1. Sr3ZrTiRuO9 (P3m1): DFT (PBEsol) (remark: doubtful: the cell and its end members may not have kept one structure) Sr3Ti2RuO9–Sr3Zr2RuO9 mixing energy (P-3m1 endmembers as reference) 1.211 meV per atom
2. alpha-diboron trioxide: DFT-LDA calculated largest E_g near the Fermi energy 6.179 eV, calculated occupied-unoccupied gap 6.179 eV; vs measured: band gap 9.0 eV (α, hexagonal)
3. B1 cerium monosulfide(110) slab, 9.9 Å thick film: DFT (PBEsol) WF 2.42 eV; vs measured: CeS (phase not stated): work function 3.95 eV (1700 K, thermionic emission)
4. YAl3P3N (Cm): MACE-MPA-0 (machine-learned potential) E_f -0.87 eV per atom
5. SnGe2WO8 (Cmm2), Ga_Ge (site 2 of 2), sublattice concentration 1/4: DFT (PBE) (remark: doubtful: it includes the strain energy of another functional's geometry) substitution energy -1.68 eV
6. KAgSb2S4(100) slab (C2), 6.8 Å thick film: DFT (PBEsol) calculated VBM–CBM gap 1.53 eV
7. TiTaC2 (R-3m), neutral N_i, 28 atoms per supercell, pure elements as reference: DFT (PBEsol) E_f 3.54 eV
8. AlIn2GaAs4 (P-42m): MS2 (remark: doubtful: it includes the strain energy of another functional's geometry) E_f -0.34 eV per atom
9. aluminium (Al), (110) slab, approximately 10 Å thick: r2SCAN meta-GGA WF 4.01 eV
10. Ca2TiRuO6 (P4/mmm): DFT (PBEsol) net magnetization 0.02 μB/atom
11. α-elemental tin(001) slab, H-terminated 10.0 Å slab: DFT (PBEsol) valence band maximum below the vacuum level 4.86 eV
12. ScIn3O6 (R3): MACE-MPA-0 (machine-learned potential) transverse elastic wave velocity in the polycrystal 3.224 km/s, elastic-constant Debye temperature T_D 457.9 K